DFT results

crystal, space group, system, theory, result
Ti2Co3Ni, R-3m, "Mn_{Ti} center, 1 out of 8", hybrid DFT (HSE06), spin polarization P close to the Fermi level -24.20 %; total spin magnetic moment of the cell 14.75 μB; largest on-site spin moment 4.146 μB
Bi2MnNiO6, P21/c, -, BEEF-vdW, largest on-site spin moment 2.801 μB
RbNbCl6, R-3, -, DFT-PBEsol, G_H 5.95 GPa; E_VRH 15.21 GPa; C11 17.25 GPa; C12 7.03 GPa; C13 7.20 GPa
Ti4TaRu3Al2, P4mm, "(110) surface, film 6.4 angstroms in thickness", hybrid DFT (HSE06), calculated energy gap 0.00 eV
Y2Ir3Rh, R-3m, "Co substituting for Rh, 1 in 4", MACE-MPA-0 (machine-learned potential), substitutional energy 0.61 eV
MgHfZrAg, P4mm, "(110) surface, 11.1 Å film", DFT (r2SCAN), E_vac − E_F 3.79 eV
SmVO4, -, "slab cut parallel to the (101) plane, ~9 Å thick", DFT-PBEsol, a 5.080 Å; unit cell dimension b 6.712 Å; mean NN distance 1.806 Å; separation of the outermost nuclei along the surface normal 8.142 Å
VSe, Cmcm, "Mo_{V} center, 1 out of 16", DFT (LDA), total spin magnetic moment of the cell 1.003 μB; largest on-site spin moment 2.101 μB